Computed values

the beryllium–nickel neutral-atom pair in isolation (lowest-energy electronic solution found, vs. two non-interacting atoms) was studied in scalar-relativistic ωB97M-V (remark: not checked against measurements), where its V(r = 0.35 Å) equals 635.8 eV, its V(r = 0.4 Å) equals 451.6 eV, its V(r = 0.45 Å) equals 330.7 eV, its V(r = 0.5 Å) equals 245.9 eV, its V(r = 0.6 Å) equals 137.2 eV and its V(r = 0.7 Å) equals 76.90 eV.

the gas-phase dissociative ionization e⁻ + SnEtCl2 → SnEtCl⁺ + Cl + 2 e⁻ was studied in PBE0-D3(BJ)//ωB97X-D3(BJ) (remark: not checked against measurements), where its thermochemical threshold at 0 K equals 10.69 eV.

Within r2SCAN+rVV10, hexafluoroacetylacetone (enol) adsorbed on hydroxylated monoclinic HfO2(-111), with 2.3 terminal OH and 2.3 bridging OH per nm² (adsorbed as the whole molecule, 0.76 per square nanometre) (remark: at best metastable, as a reacted form is lower in r2SCAN+rVV10; a bond of the surface opens) is found to have a shortest F(adsorbate)-Hf(surface) bond length of 2.49 Å, a shortest O(adsorbate)-Hf(surface) bond length of 2.11 Å, a shortest C(adsorbate)-O(surface) bond length of 1.38 Å, a shortest hydrogen bond donated by surface O-H groups, H···O distance of 1.80 Å, a largest Δd(C-C) on adsorption of 0.142 Å and a largest C-O bond length change, adsorbed minus free molecule of 0.126 Å.

Within r2SCAN+rVV10, the reaction Si-N + HF → Si-F + H-N of one molecule with one Si-N bond in Hf$_2$Si$_2$O$_5$N$_2$ glass (attack at Si bearing 2 O and 2 N, one 1.7 Å bond chosen as representative, leaving N attached to 3 Si with its other bonds 122° and 123° from it) (remark: a learned potential made the glass; the attacked bond doesn't fully break) is found to have a zero-point energy correction to the reaction energy (relative to the free gas and the empty glass) of 0.13 eV.

gaseous CF3OCF3⁺ (doublet, cation of: bis(trifluoromethyl) ether) was studied in ωB97X-D3(BJ), where its energy of zero-point vibrations equals 0.861 eV.

Within PBEsol, the step along [1-10] on the (110) surface of WSi$_2$ (C11b structure, unreconstructed, one layer high, from the vicinal (2 2 -1) surface with terraces 15.6 Å wide, second lowest-energy edge termination in PBEsol at midway chemical potentials, whose least coordinated atom is Si with 5 neighbours, stoichiometric, for the Si atom with 5 neighbours within 3.13 Å) is found to have an outward displacement from the bulk position normal to the vicinal surface of 0.19 Å and an average bond length change relative to bulk of -0.1 %.

Within r2SCAN+rVV10, an N atom (bonded to 2 C and Ti) of intact adsorbed Ti(NMe2)4 on Si-terminated bare CoSi$_2$(111) surface (outermost trilayer Si-Co-Si) (surface concentration Γ = 0.91 nm⁻²) is found to have a N-C bond distance of 1.45 Å, a N-Ti bond distance of 1.97 Å and a z coordinate relative to the highest non-hydrogen atom of the slab without adsorbate of 3.8 Å.

Within RPBE on rescaled r2SCAN geometries, a free-standing 0.98 nm diameter [111] nanowire of CoSi [P2$_1$3, no. 198] (wire stoichiometry Co$_{27}$Si$_{27}$, 54 atoms in the 1D unit cell) (remark: not checked against measurements; partly reconstructed from the ideal cut) is found to have an energy ΔE above the bulk crystalline phase (T = 0 K) of 0.599 eV/atom and an excess energy normalized by the nominal surface area at 0 K of 2.16 J m⁻².

Hacac on Ir(211) (Hacac: acetylacetone (enol)) was studied in r2SCAN+rVV10//rev-vdW-DF2 (remark: the same calculation in rev-vdW-DF2 missed its lab check), where its adsorbate binding energy (negative = attractive) equals -2.76 eV and its energy of formation from CH$_4$(g), H$_2$O(g) and H$_2$(g) equals 3.26 eV.

Within r2SCAN on r2SCAN+rVV10 geometries, a C atom (in CH3Cl2Si; bonded to 3 H and Si) of reacted SiMeCl3 (split into CH3Cl2Si (on Ni and Si) and Cl (on Si)) on pristine (010) facet of Pnma NiSi (smallest lattice constant b) (surface concentration Γ = 0.89 nm⁻²) (remark: the thin slab distorts; the surface is metastable, as it has a lower form; other products may be lower) is found to have a ground-state QTAIM charge of C of -0.85 e, a Bader charge on C in the core-hole state, including the charge of the hole of -1.42 e and a Bader electrons gained by the adsorbate upon core-hole creation (overestimates the charge transfer) of 0.62.

A C atom (bonded to H and 2 C; one of 4 alike) of intact adsorbed MgCp2 on pristine Cu(111) (surface concentration Γ = 1.14 nm⁻²) was studied in r2SCAN ΔSCF on r2SCAN+rVV10 geometries (remark: not checked against measurements; partly dissociated, with a bond stretched by over 18%; at best metastable, as a reacted form is lower), where its core-level C 1s binding-energy shift (relative to C bonded to H, 2 C and Mg in gaseous MgCp2, after adding the adsorbate-free surface's work function) equals -1.31 eV, its initial-state part of the C 1s shift (relative to C bonded to H, 2 C and Mg in gaseous MgCp2, after adding the adsorbate-free surface's work function) equals 1.09 eV and its final-state (screening) part of the C 1s shift (relative to C bonded to H, 2 C and Mg in gaseous MgCp2, after adding the adsorbate-free surface's work function) equals -2.40 eV.

CH3C(CH2)NC(CH3)NCCH2 adsorbed on Ni-terminated δ-Ni2Si(100) (axes b < a < c) was studied in detailed balance with unit sticking on r2SCAN+rVV10//rev-vdW-DF2 (remark: the same calculation in rev-vdW-DF2 missed its lab check on binding energies), where its log10(k$_d$/s⁻¹) for desorption at 200 °C equals -20.8, its log10(k$_d$/s⁻¹) for desorption at 300 °C equals -13.4 and its log10(k$_d$/s⁻¹) for desorption at 400 °C equals -8.3.

A pair made of a silicon dopant on a hafnium site and an oxygen interstitial in HfZrO$_4$ [Pc, no. 7] (ordered alloy, ground-state structure in each charge state) was studied in DD-r2SCAN (remark: not checked against measurements), where its lowest principal value of the elastic dipole tensor for q = +2, E$_F$ = E$_{VBM}$ (positive = expansive) equals 3.0 eV, its middle eigenvalue of the elastic dipole tensor, charge state +2, E$_F$ at the valence band maximum (positive for lattice expansion) equals 12.5 eV and its largest principal value of the elastic dipole tensor in charge state +2 with the Fermi level at the VBM (positive for lattice expansion) equals 18.8 eV.

gaseous W(CF3)F5 (name: pentafluoro(trifluoromethyl)tungsten) was studied in binary-encounter-Bethe (BEB) theory on Hartree-Fock orbitals with an ωB97M-V threshold (remark: not checked against measurements; its ionization threshold is unsure; Hartree-Fock's electronic state may differ from DFT's), where its peak value of the total electron ionisation cross-section Q$_{ion}$ equals 11.7 Å² and its position of the maximum in the electron ionisation cross-section equals 128 eV.

Within optB86b-vdW, an antiparallel HfS$_2$ bilayer at the midpoint of the sliding path from AbC AcB to AbC BaC (at 4 GPa vertical pressure, sites listed from the bottom up, capitals for anions) (remark: not checked against measurements; sensitive to the choice of valence shells) is found to have an energy (enthalpy) with respect to AbC AcB stacking of 33.00 meV per unit cell and an interlayer spacing d (between the facing atomic planes) of 2.741 Å.

An O atom (bonded to 2 In and 1 Ga; 2.84 Å from the defect) at an O vacancy (charge +2; the missing O was bonded to 3 In and 1 Ga; nearest metals Ga at 2.1 Å, In at 2.4 Å, In at 2.6 Å, Ga at 3.2 Å and In at 3.3 Å) in amorphous In-Ga oxide (In:Ga = 2:1) was studied in r2SCAN (remark: not checked against measurements; a learned potential made the glass; without the cell's charged background, about 0.2 eV higher per unit of positive charge; with the core hole its sign may differ), where its O 1s binding energy shift in the initial-state approximation, relative to the O mean in the pristine film equals 0.18 eV and its O 1s binding energy shift without final-state effects, relative to the same atom in the absence of the defect equals 0.12 eV.

An ordered monolayer of the amine C12H27N (R-NH2 → RNH2*, R = dodecyl) on pristine (100) face of TiN was studied in r2SCAN+rVV10 on rev-vdW-DF2 geometries (remark: not checked against measurements; a small difference, which magnifies errors), where its ΔE$_{rxn}$ per additional molecule for a coverage change from 3.20 to 3.74 nm⁻² (exothermic if negative) equals -1.7 eV and its ΔE$_{rxn}$ per additional molecule for a coverage change from 3.74 to 4.48 nm⁻² (exothermic if negative) equals -1.6 eV.

Within RPBE + transition-state theory with r2SCAN vibrations, PdSi [Pnma] (0.2 at.% excess Pd) (remark: the same calculation in r2SCAN missed its lab check on diffusion in compounds; a lower path may exist) is found to have an E$_a$ of the net-transport (non-tracer) diffusivity of Si along a at 300 °C of 1.01 eV, a lg D of Si parallel to a at 100 °C, mass-transport diffusivity rather than tracer diffusivity, D in cm² s⁻¹ of -17.1, a lg D of Si parallel to a at 300 °C, mass-transport diffusivity rather than tracer diffusivity, D in cm² s⁻¹ of -12.3 and a lg D of Si parallel to a at 400 °C, mass-transport diffusivity rather than tracer diffusivity, D in cm² s⁻¹ of -11.0.

Within ωB97M-V/SMD//B3LYP-D4, the cleavage of the Ge–Ge bond in GeF$_3$-GeH$_3$ (Ge cluster model) by F⁻ in aqueous solution (1 M etchant, 3 more waters treated explicitly, associative channel) (remark: this method missed its lab check; ωB97M-V's barriers for Ge and SiGe are far above those from measured etch rates) is found to have a Gibbs free energy barrier at 25 °C (largest rise from the reactants or any preceding minimum) of 145.2 kJ/mol, a log10 of the Eyring rate constant per bond (s⁻¹) at 25 °C and 1 M etchant of -12.6 and a decimal logarithm of the second-order Eyring rate coefficient per bond in dm³ mol⁻¹ s⁻¹ at 25 °C and infinite dilution of -11.0.

Within r2SCAN+rVV10, CF$_2$ adsorbed on a freestanding MoS$_2$ monolayer with one S vacancy per 16 top-layer S sites (adsorbed as the whole molecule, 0.72 per square nanometre) is found to have a deformation energy of the surface of 0.60 eV, an adsorbate preparation energy of 0.34 eV, an interaction energy of the deformed adsorbate and surface of -2.73 eV, a nonlocal vdW term of the adsorption energy of -0.31 eV, a change in zero-point vibrational energy on adsorption of 0.09 eV and a highest harmonic wavenumber of the adsorbate of 1059 cm-1.

Within r2SCAN+rVV10, the SiH$_2$I$_2$/cubic TaN(100) adsorption system (bare surface, distorted) (adsorbed as the whole molecule, 0.65 per square nanometre) (remark: the thin slab distorts; the surface is metastable, as it has a lower form; at best metastable, as a reacted form is lower in r2SCAN+rVV10) is found to have a shortest I(adsorbate)-Ta(surface) bond length of 2.94 Å, a shortest Si(adsorbate)-N(surface) bond length of 1.75 Å, a largest I-Si bond length change, adsorbed minus free molecule of 0.363 Å and a largest Si-H bond length change, adsorbed minus free molecule of -0.002 Å.

Within scalar-relativistic MP2, the beryllium–silicon neutral-atom pair in isolation (lowest-energy electronic solution found, vs. two non-interacting atoms) (remark: not checked against measurements) is found to have a V(r = 0.05 Å) of 11511.8 eV, a V(r = 0.07 Å) of 7363.6 eV, a V(r = 0.1 Å) of 4394.7 eV, a V(r = 0.125 Å) of 3090.8 eV, a V(r = 0.15 Å) of 2279.8 eV and a V(r = 0.2 Å) of 1380.5 eV.

Within harmonic transition-state theory on RPBE//rev-vdW-DF2, SiH$_2$F* dissociation to SiHF* + H* at the (0001) surface of ruthenium (remark: a bond is so stretched that an adsorbate may be little more than its pieces) is found to have a 300 °C reverse rate constant per site at unit coverages, log10(k/s⁻¹) of 11.6.

A Zn atom (bonded to 4 O; 3.50 Å from the defect) at an O vacancy holding one H (charge +1; as H on metal; the missing O was bonded to 1 In, 1 Ga and 1 Zn; nearest metals Zn at 1.9 Å, In at 2.1 Å, Ga at 2.7 Å, Zn at 3.4 Å and Zn at 3.4 Å) in low-density amorphous InGaZnO$_4$ (5.53 g/cm³) was studied in LAK on r2SCAN geometries (remark: such values missed their lab check; a learned potential made the glass; includes a lasting rearrangement of the glass), where its nuclear quadrupole coupling constant C_Q of ⁶⁷Zn equals 31.7 MHz.